Computed values

At the DFT-LDA level, Sn-substituted HfO₂ with the tetragonal P42/nmc structure and an Sn cation fraction of 6.25% (in-plane lattice fixed to the polar phase's (111) plane at +2% biaxial strain, most stable orientation of this phase, one Hf₃₀Sn₂O₆₄ special quasirandom structure) (remark: not checked against measurements; the tetragonal cell is distorted, and is tetragonal only on average) shows a direction-averaged optical permittivity of 5.11.

At the DFT (PBEsol) level, Ga-Ta co-doped m-HfO₂ (P21/c), 12.5 cat% Ga and 12.5 cat% Ta (fully relaxed, single Hf₂₄Ga₄Ta₄O₆₄ SQS) (remark: not checked against measurements) shows a direction-averaged optical permittivity of 5.08.